transition-state theory on rev-vdW-DF2//r2SCAN+rVV10 gives the reaction [C6H6N]* + MoO2Cl2 → Cl* + [C6H6N]MoO2Cl at a full inhibitor layer of aniline (bound by aniline → C6H6N* + ½ H2; 3.9 per nm²) on (110) face of molybdenum with a half monolayer of atomic oxygen adsorbed in threefold hollow positions (2×1 periodicity) (1.82 nm² slab cell, gas phase at 10 Pa) (remark: not checked against measurements; from a constrained structure, not a true saddle; with estimated vibrations) a log10 of the net rate per site in s⁻¹, ignoring competing reactions (250 °C) of -13.2, a log10 of the net rate per site in s⁻¹, ignoring competing reactions (400 °C) of -10.6 and a log10 of the net rate per site in s⁻¹, ignoring competing reactions (550 °C) of -8.9.
transition-state theory on rev-vdW-DF2//r2SCAN+rVV10 gives tetrakis(dimethylamido)hafnium adsorbed on a full inhibitor layer of (dimethylamino)trimethylsilane (bound by SiMe3(NMe2) → SiC5H14N* + ½ H2; 2.2 per nm²), less one molecule per cell, on Ru(10-10) (clean surface) (0.92 nm² supercell) (remark: not checked against measurements; crowded by its periodic images; its electronic state is in doubt; r2SCAN+rVV10's magnetism here may be an artefact; with estimated vibrations) a Arrhenius activation energy of molecular desorption (250 °C) of 1.00 eV, a log10 of the rate constant of molecular desorption in s⁻¹ (150 °C) of 7.2, a log10 of the rate constant of molecular desorption in s⁻¹ (250 °C) of 9.5 and a log10 of the rate constant of molecular desorption in s⁻¹ (350 °C) of 11.0.
optB88-vdW//r2SCAN+rVV10 predicts that the reaction O-H* + Hf(MeCp)2Me(OMe) → O-Hf(MeCp)2(OMe)* + CH4 (Hf(MeCp)2Me(OMe) = methoxo(methyl)bis(methylcyclopentadienyl)hafnium) on a-InGaZnO<sub>4</sub> (6.9 OH/nm²) (1.16 nm² supercell) (remark: not checked against measurements; one patch of a glass that a learned potential made; the slab has a lower form) has a reaction energy (from the separated reactants to the adsorbed products) of -2.74 eV, a reaction energy (from the separated reactants to the separated products) of -2.62 eV and a desorption energy of the gaseous product of 0.12 eV.
r2SCAN+rVV10 predicts that the reaction Mo(NMe2)3* + H2 → MoH(NMe2)2* + HNMe2 on amorphous MoO3 with 4.1 OH per nm² (a model of molybdenum's native oxide), carrying the product of O-H* + Mo(NMe2)4 → O-Mo(NMe2)3* + HNMe2 (1.46 nm² supercell) (remark: not checked against measurements; a spin crossing wasn't calculated; includes a rearrangement of the surface; its electronic state is in doubt; one patch of a glass that a learned potential made; the precursor's own reaction is doubtful) has an activation barrier (from the adsorbed state) of 1.00 eV.